Calculations on the gas-phase reaction VOCl3 + NH3 → VOCl2(NH2) + HCl with PBE0-D3(BJ) (remark: not checked against measurements) yield a ΔrH(298 K) of 27.1 kJ mol⁻¹ and a reaction entropy at a temperature of 298 K and a pressure of 1 bar of 2 J/(mol K). Calculations on the gas-phase oxidative addition MoCp(CO)(NO) + CH3CH2I → Mo(C2H5)CpI(CO)(NO) with PBE0-D3(BJ)//ωB97X-D3(BJ) (ωB97X-V for some structures) (remark: the same calculation in ωB97M-V missed its lab check on transition metals' reaction enthalpies) yield a reaction enthalpy ΔHr (298 K) of -160.1 kJ mol⁻¹. Calculations on the gas-phase proton-transfer reaction Rh(CH2CHCH2)(CO)2 + N2H4 → Rh(NH2NH)(CO)2 + CH3CHCH2 with PBE0-D3(BJ)//ωB97X-D3(BJ) (remark: the same calculation in ωB97M-V missed its lab check on transition metals' reaction enthalpies) yield a reaction enthalpy ΔHr (298 K) of 21.6 kJ mol⁻¹. With r²SCAN-D4//PBE0-D3(BJ), we obtain for the gas-phase reaction ZnHEt → Zn + C2H6 (remark: not checked against measurements) a ΔrH(298 K) of -31.1 kJ mol⁻¹. Calculations on the gas-phase reaction Al(CH3CH(CH3)O)(CH3)2 → Al(CH3)3 + CH3CHO with CCSD(T)//PBE0-D3(BJ) (remark: not checked against measurements) yield a heat of reaction, ΔH, at 298 K of 182.4 kJ mol⁻¹. Calculations on the gas-phase reaction ZnMe(NMe2) → ZnHMe + MeN=CH2 with CCSD(T)//PBE0-D3(BJ) (remark: not checked against measurements) yield a ΔrH(298 K) of 107.7 kJ mol⁻¹. With PW6B95-D3(BJ)//ωB97X-D3(BJ), we obtain for the gas-phase reaction Ru(EtCp)2 + Si(NH2)4 → Ru(NHSi(NH2)3)(EtCp) + EtCpH (second reactant: a molecular model of an amino group; surface modeled: silicon nitride; EtCpH: 1-ethylcyclopentadiene) (remark: not checked against measurements; the new group bends back onto the metal, which a surface may not allow) a reaction enthalpy ΔHr (298 K) of 209.6 kJ mol⁻¹. Calculations on the exchange reaction SiCl(CH3)3(g) + Zn(C2H5)2(g) → Si(CH2CH3)(CH3)3(g) + Zn(C2H5)Cl(g) with ωB97M-V//ωB97X-D3(BJ) (remark: not checked against measurements) yield a reaction enthalpy ΔHr (298 K) of -54.7 kJ mol⁻¹, a Gibbs free energy of reaction at 100 °C and 1 bar of -54.3 kJ mol⁻¹, a Gibbs free energy of reaction at 200 °C and 1 bar of -54.2 kJ mol⁻¹, a Gibbs free energy of reaction at 300 °C and 1 bar of -54.0 kJ mol⁻¹ and a Gibbs free energy of reaction at 400 °C and 1 bar of -53.9 kJ mol⁻¹. With ωB97M(2)//PBE0-D3(BJ), we obtain for the gas-phase reaction CH2CCHC(CH2)OH → CH2CCCCH2 + H2O (remark: not checked against measurements) a heat of reaction, ΔH, at 298 K of 145.5 kJ mol⁻¹. With r²SCAN-D4//PBE0-D3(BJ), we obtain for the gas-phase reaction NiCp(NO) → Ni(NO) + Cp (remark: not checked against measurements; the program warned about an electronic state) a heat of reaction, ΔH, at 298 K of 446.9 kJ mol⁻¹. Calculations on the gas-phase reaction Si3H8 → SiH3SiH2 + SiH3 with rev-vdW-DF2//PBE0-D3(BJ) (remark: not checked against measurements) yield a heat of reaction, ΔH, at 298 K of 295.3 kJ mol⁻¹. Calculations on the gas-phase reaction Si(CH3)2(N(CH3)2)2 + Si(O)(OSiH3)2 → Si(CH3)2(N(CH3)2)(OSi(OSiH3)2(N(CH3)2)) (second reactant: a molecular model of a silanone, which is an Si=O; surface modeled: silica) with PW6B95-D3(BJ)//ωB97X-D3(BJ) (remark: not checked against measurements) yield a reaction enthalpy ΔHr (298 K) of -339.4 kJ mol⁻¹. With optB88-vdW//PBE0-D3(BJ), we obtain for the gas-phase reaction Zn(C2H5)Br → Zn(C2H5) + Br (remark: not checked against measurements) a heat of reaction, ΔH, at 298 K of 374.2 kJ mol⁻¹. Calculations on the gas-phase proton-transfer reaction Ga(C2H5)3 + HI → Ga(C2H5)2I + C2H6 with CCSD(T)//ωB97X-D3(BJ) yield a reaction enthalpy ΔHr (298 K) of -167.4 kJ mol⁻¹. Calculations on the gas-phase oxidative addition of H2 to Rh(CH2CHCH2)(CO)2 to form RhH2(CH2CHCH2)(CO)2 with PW6B95-D3(BJ)//ωB97X-D3(BJ) (remark: the same calculation in ωB97M-V missed its lab check on transition metals' reaction enthalpies; a species has a lower, rearranged form) yield a reaction enthalpy ΔHr (298 K) of 45.1 kJ mol⁻¹. Calculations on the gas-phase reaction Te(NEt2)2 → TeH(NEt2) + EtN=CHMe with PBE0-D3(BJ) (remark: not checked against measurements) yield a ΔrH(298 K) of 54.1 kJ mol⁻¹ and a reaction entropy at a temperature of 298 K and a pressure of 1 bar of 200 J/(mol K). Calculations on the gas-phase reaction cyclo[CH(CH3)CH2CH2CH2CH2] → cyclo[C(CH3)CH2CH2CH2CH] + H2 with ωB97M(2)//PBE0-D3(BJ) (remark: not checked against measurements) yield a heat of reaction, ΔH, at 298 K of 108.5 kJ mol⁻¹. Calculations on the gas-phase reaction BH2I → BI + H2 with ωB97M(2)//PBE0-D3(BJ) (remark: not checked against measurements) yield a heat of reaction, ΔH, at 298 K of 293.5 kJ mol⁻¹. Calculations on the gas-phase reaction MoCp(CO)2(NO) → MoCp(CO)(NO) + CO with ωB97M-V//PBE0-D3(BJ) (remark: this method missed its lab check; a ground state's spin is unsure) yield a heat of reaction, ΔH, at 298 K of 200.1 kJ mol⁻¹. With CCSD(T)//ωB97X-D3(BJ), we obtain for the exchange reaction ScCl3(g) + SiH2Cl2(g) → ScHCl2(g) + SiHCl3(g) (remark: not checked against measurements) a reaction enthalpy ΔHr (298 K) of 132.1 kJ mol⁻¹. Calculations on the gas-phase reaction CH3NHCHCH2 → CH3NH2 + C2H2 with CCSD(T)//PBE0-D3(BJ) (remark: not checked against measurements) yield a heat of reaction, ΔH, at 298 K of 150.3 kJ mol⁻¹. With r²SCAN-D4//PBE0-D3(BJ), we obtain for the gas-phase reaction InCl2(NHtBu) → InCl2(NH2) + Me2C=CH2 (remark: not checked against measurements) a ΔrH(298 K) of 65.7 kJ mol⁻¹. Calculations on the addition reaction MoO2I2 + H2O → MoO(OH)2I2 in the gas phase with PBE0-D3(BJ)//ωB97X-D3(BJ) (remark: not checked against measurements) yield a reaction enthalpy ΔHr (298 K) of -0.8 kJ mol⁻¹. Calculations on the gas-phase reaction TiEt4 + HF → TiEt3F + C2H6 with r²SCAN-D4//PBE0-D3(BJ) (remark: not checked against measurements) yield a ΔrH(298 K) of -242.7 kJ mol⁻¹.